First-principles data

According to transition-state theory on optB88-vdW//r²SCAN+rVV10, the reaction N-H* + Ru(EtCp)2 → N-Ru(EtCp)* + EtCpH (Ru(EtCp)2 = bis(ethylcyclopentadienyl)ruthenium) at a full inhibitor layer of phenol (bound by phenol → C6H5O* + H*; 1.7 per nm²) on amorphous Si3N4 with 4.3 NH2 and 4.3 NH per 100 Å² of surface (1.16 nm² supercell, gas pressure 10 Pa) (remark: not checked against measurements; its edge-sharing tetrahedra may be unusually reactive; one patch of a glass that a learned potential made; the slab has a lower form; with estimated vibrations) has a Arrhenius activation energy of the reaction from the adsorbed state (250 °C) of 2.48 eV, a log10 of the rate constant of the reaction from the adsorbed state in s⁻¹ (250 °C) of -11.0, a log10 of the reverse rate constant in s⁻¹ (250 °C) of 6.5, a Arrhenius activation energy of desorption of the gaseous product (250 °C) of 0.94 eV, a log10 of the rate constant of desorption of the gaseous product in s⁻¹ (250 °C) of 9.4 and a log10 of the reaction probability per collision (250 °C) of -17.6.
According to r²SCAN+rVV10, the reaction C2H6ClSi* + H2 → C2H7ClSi + H* at a full inhibitor layer of dichlorodimethylsilane (bound by SiMe2Cl2 + H* → SiC2H6Cl* + HCl; 2.8 per nm²) on amorphous SiO2 surface with an OH density of 4.1 nm⁻² (1.45 nm² of surface per supercell) (remark: one patch of a glass that a learned potential made; the slab has a lower form) has a Bader charge of the reacting O atom at the transition state of -1.55 e and a Bader charge of the reacting Si atom at the transition state of 2.97 e.
According to transition-state theory on HSE06-D3(BJ)//r²SCAN+rVV10, the reaction Mo(PhEt)2 → Mo(PhEt)* + PhEt (Mo(PhEt)2 = bis(ethylbenzene)molybdenum) on amorphous HfO2 with 6.7 OH per nm² (1.19 nm² cell, gas at 10 Pa) (remark: r2SCAN+rVV10 missed its lab check on sticking probabilities; a lower path may exist; an approximate top, which may be no true saddle; crowded by its periodic images; its electronic state is in doubt; one patch of a glass that a learned potential made; the saddle covers only part of the step; with estimated vibrations) has a Arrhenius activation energy of the reaction from the adsorbed state (250 °C) of 2.09 eV, a log10 of the rate constant of the reaction from the adsorbed state in s⁻¹ (250 °C) of -8.3, a log10 of the reverse rate constant in s⁻¹ (250 °C) of 3.6 and a log10 of the reaction probability per collision (250 °C) of -11.3.
According to r²SCAN+rVV10, the reaction [C4H7O2]* + Hf(NMe2)4 → NMe2* + [C4H7O2]Hf(NMe2)3* (Hf(NMe2)4 = tetrakis(dimethylamido)hafnium) at a full inhibitor layer of butanoic acid (bound by nPrCOOH → C4H7O2* + ½ H2; 6.1 per nm²), less one molecule per cell, on clean (111) surface of copper (1.48 nm² of surface per supercell) (remark: not checked against measurements; a product has no bond to the surface, and might desorb) has a reaction energy (from the separated reactants to the adsorbed products) of -0.86 eV.